Simulation summary

formula  symmetry  system  functional  remark  net magnetization [Bohr magnetons per atom]
MnCrFe2  Immm, orthorhombic  -  DFT-PBEsol  -  1.20
TiMnF6(001) surface  Fm-3m, cubic  film thickness 15.8 Å  r²SCAN+rVV10  -  0.62
GaAlNiCoIr2Hf2  I2_12_12_1, orthorhombic  -  TM  -  0.16
Au3Ni4(100) surface  I4/mmm, tetragonal  film thickness 6.9 Å  BEEF-vdW  -  0.34
Ru2FeSc3Si3  Amm2, orthorhombic  -  DFT-PBEsol  -  0.04
NdTe  -  (001)-oriented film, ≈10 Å thick, Nd → Y substitution at the outermost Nd sites  DFT-r2SCAN  -  0.60
Al2Ti6C(111) surface  Fm-3m, cubic  film thickness 4.7 Å  PBEsol+SOC  -  0.64
AlFe3(10-10) surface  P6_3/mmc, hexagonal  film thickness 8.8 Å  DFT-r2SCAN  -  1.94
ZnPt5Mn2  -  (100)-oriented film, roughly 8 Å in thickness, a {110} face of the cubic parent, outermost manganese substituted with iron  DFT-PBEsol  -  1.06
FeNaGe2O6(110) surface  C2/c, monoclinic  film thickness 13.1 Å  DFT (LDA)  not the ground state  0.50
CoPd4Ni3  P3m1  (11-20) surface, 6.6 Å film  DFT-r2SCAN  -  0.73
CoPt2Cu2  R3m  (11-20) surface, 4.0 Å film  DFT-HSE06  -  0.63